First-principles data

The recoil ejection of Ga from the surface of amorphous InGaZnO4 with no surface termination (14.85 eV primary knock-on atom Ga, 1.28 Å deeper than the outermost atom, 4 Ga–O bonds to the slab, directed along the normal toward vacuum, 1.16 nm² cell, 0 K, one simulation) was studied in r2SCAN molecular dynamics (remark: a learned potential made the glass), where its kinetic energy of Ga along the surface normal at t = 77.22 fs equals 4.00 eV, its kinetic energy of Ga along the surface normal at t = 94.13 fs equals 3.12 eV, its kinetic energy of Ga along the surface normal at t = 109.13 fs equals 2.52 eV and its kinetic energy of Ga along the surface normal at t = 130.13 fs equals 1.99 eV.